Simulation summary

1. GaSrBa2 (110) [P4/mmm, No. 123], 11.6 Å thick film: r2SCAN meta-GGA E_surf 0.42 J/m^2
2. PtNi3 [C2/m], (010) surface, 3.9 Å film: r2SCAN meta-GGA (remark: doubtful: it includes the strain energy of another functional's geometry) E_surf 2.26 J/m^2
3. Rh8Cu [I4/mmm], (110) surface, 11.3 Å film: SevenNet-l3i5 (machine-learned potential) E_surf 1.94 J/m^2
4. Ti4GeC2Bi (11-20) [P-6m2, No. 187], 7.9 Å thick film: r2SCAN meta-GGA E_surf 1.75 J/m^2